First-principles data

[DFT-PBEsol] AgH6RhSr in F-43m, #216: min. optical phonon freq. at Γ (imag. as negative) = -183.1 1/cm, one-third of the trace of the high-frequency dielectric tensor = 5.603, static refractive index n(0) averaged over directions = 2.367, birefringence (n_e − n_o) = 0.000
[PET-OMat-S (machine-learned potential)] YSnN2 in R-3m: min. optical phonon freq. at Γ (imag. as negative) = -37.85 1/cm